Formula; Space group; Theory; Remark; Total magnetic moment per atom [μB/atom]
Ba2BiInO6; R-3; DFT-r2SCAN; -; 0.00
Mg3Rh8Sn3Tl4; R-3m; DFT-r2SCAN; -; 0.00
Ca4N12P6Te; I-43m; DFT-r2SCAN; -; 0.00
CdO3Rb4; C2/m; DFT-r2SCAN; -; 0.00
Pr4Y5Pt6; R3; DFT-r2SCAN; 4f moments left out; 0.00
ordered Na0.25Li0.75I; Pm-3m; DFT-HSE06; -; 0.00
Al4Pa; I4/mmm; BEEF-vdW; the magnetic order is undecided; 0.18
orthorhombic sodium tantalate; Pnma; DFT-r2SCAN; -; 0.00